First-principles data

Crystal; Symmetry; System; Theory; Result
Hg2Zn4SeTe5; P3m1; -; WC; formation energy from the elements -0.33 eV per atom
SrLa2SnO6; R3; +2% biaxial strain in the (0001) plane; HSE06; "computed minimum direct band gap 5.176 eV; strain energy per atom 9.196 meV atom⁻¹; mean biaxial stress (tension positive) 4.810 GPa"
ordered MgTiIrIn0.5Al0.5; P-4m2; (001) in-plane biaxial strain of -0.5%; MVS; computed minimum direct band gap 1.308 eV
Ti2Co3Ga; R-3m; -; BEEF-vdW; mean density of states in a window of roughly ±0.2 eV centred on E_F 0.966 states/eV per atom
Nb3Te2; I4/mmm; uniaxially strained by -0.75% along [110]; vdW-DF2; mean density of states in a window of roughly ±0.2 eV centred on E_F 0.483 states/eV per atom
chalcopyrite CdGeAs2; I-42d; -1.5% biaxial strain in the (110) plane; PBEsol; "strain energy per atom 4.160 meV atom⁻¹; mean biaxial stress (tension positive) -1.733 GPa"
Ag2SnCl6; R-3; -; HSE06+D3(BJ); computed E_g 3.44 eV
Zn3AsCl3; Pm; -; PET-OMAD-S (machine-learned potential); "Hill-averaged shear modulus G_H 12.48 GPa; isotropic Young's modulus in the Voigt–Reuss–Hill (VRH) scheme 32.54 GPa; VRH Poisson's ratio 0.304; aggregate compressional wave velocity V_P 3.522 km/s; aggregate shear-wave velocity V_S 1.868 km/s; elastic-constant Debye temperature T_D 212.5 K"